Calculated properties

| Compound | Symmetry | Case | Method | Remark | Result |
|---|---|---|---|---|---|
| TaNbN | P3m1 | (11-20) surface, 7.7 Å film | PW91 | - | DOS within ~0.2 eV of EF 0.608 states/eV per atom |
| NbMoSe4 | P-6m2 | neutral Mo vacancy, 24-atom cell | LDA | - | DOS within ~0.4 eV of EF 0.738 states/eV per atom |
| hafnium nickel silicide HfNi2Si2 | #139 | Ti_{Hf} center, 1 in 5 | r2SCAN+rVV10 | - | DOS within ~0.4 eV of EF 0.530 states/eV per atom |
| ordered Mg0.5Zn0.5O | #65 | V_{Mg}⁰ center, 32-atom cell | PBE | - | total spin moment per cell 2 Bohr magnetons; max. atomic spin moment ms 0.301 Bohr magnetons |
| Ba2CdGe4SiSr | #8 | - | PET-MAD-S 1.6 (machine-learned potential) | - | B0 43 GPa |
| 1T-PtSSe | - | freestanding sheet, 2 layers | LDA | doubtful | IP 4.91 eV |
| Y-V-Ru compound YVRu2 | #123 | (110) surface, 6.5 Å film | PBEsol | - | E_surf 1.79 J/m^2 |
| CSi2Sn | #160 | C_{Si}⁰ center (next to 3 Si and 1 Sn), 28-atom cell | PBE | - | mean outward NN displacement Δr around the defect -0.276 angstrom; largest displacement of a host atom 0.297 angstrom |
| ordered Ta2Se0.5S0.5 | #99 | freestanding sheet, 1 layer | LDA | - | DOS within ~0.2 eV of EF 0.635 states/eV per atom |
| AgBa3N | P63/mmc | - | LDA | doubtful | DOS within ~0.4 eV of EF 0.762 states/eV per atom |
| GeTeTh | #139 | Sn_{Ge} center, 25% Sn | PBEsol | doubtful | DOS within ~0.4 eV of EF 0.273 states/eV per atom |
| GaInNSb | #160 | - | PW91 | doubtful | average Fermi velocity 3.923 10⁵ m/s |